Computed values

PET-OMAD-S (machine-learned potential) run on Ga4P2AsSb [Cm] finished: formation enthalpy = -0.28 eV atom⁻¹
DFT (PBEsol) run on CdHgSSe [P3m1] finished: formation enthalpy = -0.40 eV atom⁻¹
DFT (PBE) run on TaCu2 [Fd-3m] finished: formation enthalpy = 0.15 eV atom⁻¹
r2SCAN meta-GGA run on Zr2As2ClBr, 2D sheet (remark: doubtful: it includes the strain energy of another functional's geometry) finished: formation enthalpy = -1.23 eV atom⁻¹